DFT results

| Compound | Symmetry | System | Functional | Remark | Result |
|---|---|---|---|---|---|
| Sr3Cu2Zn2As4 | P-3m1, #164 | - | SevenNet-l3i5 (machine-learned potential) | - | C44 23.00 GPa; polycrystalline Poisson's ratio ν (Hill average) 0.272; polycrystalline longitudinal sound velocity 4.067 km/s; polycrystalline transverse sound velocity 2.276 km/s; ΘD (elastic) 265.7 K |
| Sc2RuNi | P4/mmm | - | PBEsol | - | E_form -0.56 eV per atom |
| MoCu3S4 | P-43m | on the lattice of MoCu3Se4 | r2SCAN | - | DOS near EF (about ±0.2 eV) 0.506 states/eV per atom; degree of spin polarisation around EF 99.98 %; Voigt–Reuss–Hill shear modulus 15.16 GPa; Hill Young's modulus EH 38.69 GPa; C11 46.05 GPa; C12 20.12 GPa |
| La2CoAg | P21/m | - | r2SCAN | - | lattice parameter a 5.875 Å; cell parameter along the b axis 4.540 Å; lattice parameter c 8.118 Å; mass density 7.280 g/cm3; ⟨dNN⟩ 2.748 Å; β (conventional cell) 110.5 ° |
| Ni2CuSn | Pmmn | - | mBEEF | - | DOS near EF (about ±0.2 eV) 0.495 states/eV per atom |
| Au9CuAg2 | Cmmm, #65 | - | PET-OMat-S (machine-learned potential) | - | average volume per atom 17.4 Å^3/atom |
| Cd2MgSSe2 | P-3m1 | - | PBEsol | - | C13 50.17 GPa; C33 118.8 GPa; C44 39.02 GPa; median photon energy hν for optical transitions 4.402 eV; polycrystalline Poisson's ratio ν (Hill average) 0.281; polycrystalline longitudinal sound velocity 4.593 km/s |
| Y2GaAl4Si | Amm2, #38 | under biaxial strain of +1.5% in the (001) plane, other dimensions fixed | HSE06 | doubtful | strain energy 4.097 meV/atom |
| Eu2PtCuAl4 | Amm2, #38 | - | r2SCAN | - | E_form -0.67 eV per atom |
| N | Immm, #71 | - | HSE06+D3 | doubtful | harmonic mean of the directional hole effective masses 5.923 mₑ |
| Ag4Al | R-3m | on the lattice of Ag4Sn | MACE-MPA-0 (machine-learned potential) | - | Voigt–Reuss–Hill shear modulus 13.64 GPa; Hill Young's modulus EH 36.46 GPa; C11 56.02 GPa; C12 31.10 GPa; C13 22.88 GPa; C33 68.62 GPa |
| Pt2Co4Pd | R3m | - | EAM (force field) | - | incompressibility 203 GPa |